## ZnGeN2 (R3m)
DFT-PBEsol results
elastic modulus C44: 70.17 GPa

## SnGeO4 (I41md), (110) surface, 7.0 Å film
DFT-PBE results
surface formation energy: 0.84 J m-2

## L21 Zn2AgAu(110) surface, 4.4 Å slab
WC results
remark: doubtful: it includes the strain energy of another functional's geometry
surface formation energy: 0.94 J m-2

## Ge6SiC (P3m1, no. 156), Bi_Ge (site 5 of 6), 1 of 24 replaced
DFT-PBE results
substitution energy E_sub: 1.41 eV

## Pb4S3Se (R-3m), (11-20) surface, 6.4 Å film
SevenNet-l3i5 (machine-learned potential) results
surface formation energy: 0.50 J m-2

## ordered Sn0.5Ge0.5 (Pmma, no. 51)
vdW-DF-cx results
DOS within ~0.4 eV of EF: 0.124 states/eV per atom

## Pd2WTiSi4 (P4/mmm, no. 123), Cu_Pd (14-fold site), 1 of 8 replaced
DFT-PBEsol results
substitution energy E_sub: 0.95 eV

## Hg3S2Te (P3m1), (11-20) surface, 4.4 Å film
hybrid DFT (HSE06) results
calculated smallest direct gap: 2.022 eV

## Ir3WO8 (Immm, no. 71), Ta_Ir (site 1 of 2), 1 of 6 replaced
BLYP results
DOS within ~0.4 eV of EF: 0.399 states/eV per atom

## CrBO3 (R-3c, no. 167), P_O, 1 of 24 replaced
DFT (r2SCAN) results
remark: doubtful
calculated largest energy gap near the Fermi level: 1.560 eV
calculated energy of the lowest unoccupied state relative to the highest occupied state: 1.560 eV

## ordered GaTe0.5Se0.5 (P3m1, no. 156), Zn_Ga (site 4 of 4), 1 of 16 replaced
PBE+D3(BJ) results
remark: doubtful
cell spin magnetic moment: 0.171 Bohr magnetons
maximum local spin moment: 0.023 Bohr magnetons

## TiSi2, (100) slab, roughly 7 angstroms thick
DFT (LDA) results
DOS within ~0.2 eV of EF: 0.649 states/eV per atom